Computed values

r2SCAN+rVV10 run on bilayer of GaSe-type Ga2SSe (S-Ga-Ga-Se from the bottom) on GaS in AbbA CbbC stacking, sites labeled bottom to top, uppercase for anions and lowercase for cations, strained to the same lattice parameter (remark: not checked against measurements) finished: highest valence-band energy minus the top-side vacuum energy, at 0.14 of the way from the Γ point to the K point = -5.908 eV, layer-resolved VBM weight (layer 1, numbered bottom to top) = 52 %, layer-resolved VBM weight (layer 2, numbered bottom to top) = 48 %, CBM energy at the M point referenced to the top-surface vacuum level = -3.613 eV, layer 1 character of the conduction-band minimum (bottom layer = 1) = 64 %, layer 2 character of the conduction-band minimum (bottom layer = 1) = 36 %